DFT results

Compound & System & Method & Work function [eV] \\
\hline
WTe2 & Ta substituting for W in a sheet, 25% Ta & r2SCAN & 4.9 \\